At the r2SCAN+rVV10 level, PhSH adsorbed on W(110), with half a layer of O in threefold hollows (2×1) (associative (non-dissociative) adsorption at 0.88 nm⁻²) (remark: not checked against measurements) shows an adsorption energy (negative if bound) of -1.33 eV.

According to rev-vdW-DF2//r2SCAN+rVV10, the reaction F(g) → F(surface) on Cu(110) surface carrying 22.3 adsorbed fluorine atoms per nm², with no termination before adsorption (surface unit cell of 0.72 nm²) (remark: r2SCAN+rVV10 missed its lab check; a rebuilt layer, which a real surface needn't reach) has a mean reaction energy (from zero up to this coverage) of -3.74 eV.

According to r2SCAN meta-GGA, an O atom (bonded to 2 In and 1 Zn; 3.18 Å from the defect) at an O vacancy (charge 0; the missing O was bonded to 1 In, 1 Ga and 1 Zn; nearest metals In at 1.8 Å, Zn at 1.9 Å, Ga at 2.3 Å, In at 2.9 Å and In at 3.5 Å) in InGaZnO<sub>4</sub> with an amorphous structure (remark: such values missed their lab check; a learned potential made the glass) has a quadrupole coupling C_Q of ¹⁷O of 4.68 MHz and a field-gradient asymmetry η of 0.55.

At the one-shot HSE06 on r2SCAN+rVV10 orbitals and geometries level, a freestanding (010)-oriented antipolar Pbca HfO<sub>2</sub> thin film with a thickness of 6 cation layers (orientation given for a 10.0 × 5.2 × 5.0 Å bulk cell, each surface carrying 5 adsorbed H<sub>2</sub>O per 50 Å²) (remark: not checked against measurements; some molecules are loosely bound and turn easily; sensitive to the arrangement of H) shows a change in ionisation energy from the bare film (from the bulk band edge, mean of both faces) of -3.34 eV.